When a N dopant on an O site adjacent to a S dopant on an O site (N_O–S_O) in baddeleyite-type HfO2 (charge 0, spin 1/2, on the O site with 4 Hf at a mean 2.20 Å and the O site with 3 Hf at a mean 2.08 Å, about C1 symmetry, nucleus: Hf with 6 O at 2.04 to 2.25 Å and 1 N at 2.33 Å, 2.33 Å from the atom with the most spin) is calculated with DD-PBE0 on HSE06 geometries (remark: this charge is never the stable one), the site spin magnetisation (Voronoi-cell integration) is 0.038 electrons.